First-principles data

According to PBEsol, MoTi$_4$HfN$_6$(1 0 0) (C2/m) (9.1 Å film) has a density of states within about 0.2 eV of the Fermi level of 0.357 states/eV per atom.
At the HSE06 level, the (110) surface of Co3Ni2Si5 (P4/mmm) (7.9 Å film) shows a density of states within about 0.2 eV of the Fermi level of 0.305 states/eV per atom.
At the PBEsol level, W$_2$MgCaO$_8$ (I$\bar{4}$) (remark: doubtful: the cell is unstable against strain in DFT) shows a shear modulus (Hill average) of 13.54 GPa, a Young's modulus (Hill average) of 38.67 GPa and a Poisson's ratio (Hill average) of 0.429.
At the vdW-DF-C09 level, GaIrSc(10$\bar{1}$0) (P$\bar{6}$2m) (12.1 Å film) shows a work function of 3.2 eV.